Compound, Space group, Method, Formation energy [eV/atom], measured
O4 Sc1 W1, Cmmm, r2SCAN+U, -2.92, -
Ag4 Ir3 Ni1 O32 S8, P-1, r2SCANh, -1.17, -
Al1 Ce1 Cu4, Cmmm, r2SCAN, -0.27, -
ordered Ba0.25Sr0.75CaCoP2O8, P1, r2SCAN+U, -2.83, -
Cu8 Ga7 O16 Y1, C2/m, PBEsol, -1.47, -
scheelite-type NaReO4, -, r2SCAN+rVV10, -2.00, formation enthalpy -1042 kJ/mol (298.15 K)
CuCd2GaTe4, I-4, r2SCANh, -0.50, -
Al1 Pd6, R-3m, r2SCAN, -0.32, -
Ta1 Te4, P4/ncc, r2SCAN+rVV10, -0.30, -
KBiMgCl6, P-31c, r2SCAN+rVV10, -1.81, -
Ba3 O6 P2, R-3m, r2SCAN, -2.79, -
As2 Cu2 Sr1, I4/mmm, r2SCAN+rVV10, -0.61, -
Co1 Fe8 O16 Zn3, R3m, r2SCAN+U, -1.68, -
AuP2, P21/c, r2SCAN, -0.06, -
Ba1 Co1 O6 Te1, P312, r2SCANh, -1.68, -
Ru2 W1, Immm, r2SCAN, 0.12, -
Li6Zr2O7, C2/c, r2SCAN, -2.79, -
In4 O9 Sc2, P-3c1, r2SCAN, -2.48, -
Br6 Hf1 In2, R-3, r2SCAN+rVV10, -1.24, -
Li2Se2, P-1, r2SCAN, -1.02, -